Calculated properties

compound; space group; system; theory; result; experiment
Zr2ZnGa3Al2; I4mm; -; r2SCAN; "mass per unit volume 6.24 g/cc; formation energy ΔEcp relative to the most competing phases 18 meV/atom; cohesive energy (E_coh) 4.09 eV atom⁻¹; electronic density of states at the Fermi level N(EF) 0.21 per eV per atom"; -
La2CdO2Se2; P42/nmc; -; r2SCAN; "mass per unit volume 6.18 g/cc; formation energy ΔEcp relative to the most competing phases -13 meV/atom; cohesive energy (E_coh) 5.47 eV atom⁻¹"; density = 6.256 g/cm³ (tetragonal, calculated from X-ray cell)
Be₂SiP₃; Imm2, no. 44; -; r2SCAN; "mass per unit volume 2.38 g/cc; formation energy ΔEcp relative to the most competing phases 128 meV/atom; cohesive energy (E_coh) 4.03 eV atom⁻¹; electronic density of states at the Fermi level N(EF) 0.27 per eV per atom"; -
K2NiP2; Cmcm; -; r2SCAN; "mass per unit volume 2.87 g/cc; formation energy ΔEcp relative to the most competing phases 233 meV/atom; cohesive energy (E_coh) 2.98 eV atom⁻¹; electronic density of states at the Fermi level N(EF) 0.65 per eV per atom"; -
ordered Hg₀.₅Cd₀.₅S; Pmn2₁, no. 31; -; r2SCAN+rVV10; "mass per unit volume 6.37 g/cc; cohesive energy (E_coh) 2.51 eV atom⁻¹"; -
ordered BaZr₀.₂₅Ti₀.₇₅O₃; R3m, no. 160; -; r2SCAN+rVV10; "mass per unit volume 6.15 g/cc; formation energy ΔEcp relative to the most competing phases 4 meV/atom; cohesive energy (E_coh) 6.72 eV atom⁻¹"; -
Li₂MgCl₄; Pna2₁, no. 33; -; r2SCAN; "mass per unit volume 1.78 g/cc; formation energy ΔEcp relative to the most competing phases 51 meV/atom"; -
CdSb₈As; P3m1, no. 156; treated as non-magnetic; r2SCAN+rVV10; "mass per unit volume 6.49 g/cc; cohesive energy (E_coh) 2.63 eV atom⁻¹; electronic density of states at the Fermi level N(EF) 0.28 per eV per atom"; -
K₃Lu₂Zn₅Ge₅; P-6m2, no. 187; -; r2SCAN; "mass per unit volume 5.34 g/cc; formation energy ΔEcp relative to the most competing phases 32 meV/atom; cohesive energy (E_coh) 2.90 eV atom⁻¹; electronic density of states at the Fermi level N(EF) 0.18 per eV per atom"; -
NaLiPdTe₂; Cmc2₁, no. 36; -; r2SCAN; "mass per unit volume 5.19 g/cc; cohesive energy (E_coh) 3.05 eV atom⁻¹"; -
KMo₃O₉; C2/m, no. 12; -; r2SCAN+U; "mass per unit volume 5.06 g/cc; formation energy ΔEcp relative to the most competing phases 153 meV/atom"; -
PbBeGeO4; R3; -; r2SCAN; "mass per unit volume 6.06 g/cc; formation energy ΔEcp relative to the most competing phases 25 meV/atom"; -
CsBr₂F; P4/mmm, no. 123; -; r2SCAN+rVV10; "mass per unit volume 4.03 g/cc; cohesive energy (E_coh) 2.67 eV atom⁻¹"; -
K2PtH6; Fm-3m; -; vdW-DF3-opt2; "mass per unit volume 3.58 g/cc; formation energy ΔEcp relative to the most competing phases -89 meV/atom"; -
Sc₃TcAl₃Ge₂; P-62m, no. 189; -; r2SCAN; "mass per unit volume 4.81 g/cc; cohesive energy (E_coh) 4.82 eV atom⁻¹; electronic density of states at the Fermi level N(EF) 0.419 per eV per atom"; -
MgPt₄Al₄; R-3m, no. 166; -; PBE; "mass per unit volume 10.56 g/cc; formation energy ΔEcp relative to the most competing phases 62 meV/atom; cohesive energy (E_coh) 5.07 eV atom⁻¹; electronic density of states at the Fermi level N(EF) 0.44 per eV per atom"; -
Cs₂AuF; R-3m, no. 166; -; r2SCAN+rVV10; "mass per unit volume 5.89 g/cc; formation energy ΔEcp relative to the most competing phases 82 meV/atom; cohesive energy (E_coh) 3.10 eV atom⁻¹"; -
LiGaH₄; P2₁/c, no. 14; -; r2SCAN+rVV10; "mass per unit volume 2.59 g/cc; cohesive energy (E_coh) 2.39 eV atom⁻¹"; -
huanzalaite (MgWO₄); -; -; r2SCAN; "mass per unit volume 6.89 g/cc; formation energy ΔEcp relative to the most competing phases -99 meV/atom; cohesive energy (E_coh) 6.16 eV atom⁻¹"; density = 6.89 g/cm³
Li₆NS; P-3m1, no. 164; -; r2SCAN; "mass per unit volume 1.19 g/cc; formation energy ΔEcp relative to the most competing phases 154 meV/atom; cohesive energy (E_coh) 2.79 eV atom⁻¹; electronic density of states at the Fermi level N(EF) 0.27 per eV per atom"; -
Ba2YAuO6; Fm-3m; -; r2SCAN; "mass per unit volume 7.39 g/cc; formation energy ΔEcp relative to the most competing phases -11 meV/atom; cohesive energy (E_coh) 5.19 eV atom⁻¹"; -
NaZnMoO₄(OH); P2₁2₁2₁, no. 19; -; r2SCAN+rVV10; "mass per unit volume 4.10 g/cc; formation energy ΔEcp relative to the most competing phases -2 meV/atom; cohesive energy (E_coh) 4.74 eV atom⁻¹"; NaZnMoO4(OH) (Pnma): density = 3.965 g/cm³ (single crystal, calculated from lattice parameters, X-ray)
Ba₄AlSi₃; C2/m, no. 12; -; r2SCAN; "mass per unit volume 4.12 g/cc; cohesive energy (E_coh) 3.67 eV atom⁻¹; electronic density of states at the Fermi level N(EF) 0.405 per eV per atom"; -
LiScSn2; P4/mmm; -; r2SCAN; "mass per unit volume 5.62 g/cc; formation energy ΔEcp relative to the most competing phases 12 meV/atom; cohesive energy (E_coh) 3.54 eV atom⁻¹; electronic density of states at the Fermi level N(EF) 0.39 per eV per atom"; -
CsLiHf₂S₅; C2/m, no. 12; -; r2SCAN+rVV10; "mass per unit volume 4.93 g/cc; formation energy ΔEcp relative to the most competing phases 7 meV/atom; cohesive energy (E_coh) 5.25 eV atom⁻¹"; -
IrSbAs; P21/c; -; r2SCAN; "mass per unit volume 10.81 g/cc; formation energy ΔEcp relative to the most competing phases -30 meV/atom; cohesive energy (E_coh) 4.70 eV atom⁻¹"; density = 11.04 g/cm³ (arsenopyrite, 298 K)
Al4CO4; Cm; -; r2SCAN; "mass per unit volume 2.73 g/cc; formation energy ΔEcp relative to the most competing phases 38 meV/atom; cohesive energy (E_coh) 6.18 eV atom⁻¹"; -
Li₂InSn; Fm-3m, no. 225; -; r2SCAN; "mass per unit volume 5.25 g/cc; formation energy ΔEcp relative to the most competing phases 25 meV/atom; cohesive energy (E_coh) 2.54 eV atom⁻¹; electronic density of states at the Fermi level N(EF) 0.23 per eV per atom"; -
Ni2P3S; Pm; -; r2SCAN; "mass per unit volume 4.76 g/cc; formation energy ΔEcp relative to the most competing phases 34 meV/atom; cohesive energy (E_coh) 4.15 eV atom⁻¹; electronic density of states at the Fermi level N(EF) 0.42 per eV per atom"; -
ordered Mg₀.₈Zn₀.₂Te; I-4, no. 82; -; r2SCAN+rVV10; "mass per unit volume 4.12 g/cc; formation energy ΔEcp relative to the most competing phases 10 meV/atom; cohesive energy (E_coh) 3.07 eV atom⁻¹"; -
rock-salt HfN; Fm-3m, no. 225; -; r2SCAN; "mass per unit volume 13.80 g/cc; formation energy ΔEcp relative to the most competing phases 39 meV/atom; cohesive energy (E_coh) 7.45 eV atom⁻¹; electronic density of states at the Fermi level N(EF) 0.30 per eV per atom"; density = 13.6 g/cm³ (NaCl type), cohesive energy = 371 kcal/mol
1T-NiTe₂; -; -; PBEsol; "mass per unit volume 7.97 g/cc; electronic density of states at the Fermi level N(EF) 0.54 per eV per atom"; density = 7.74 g/cm³ (melonite, calculated from cell)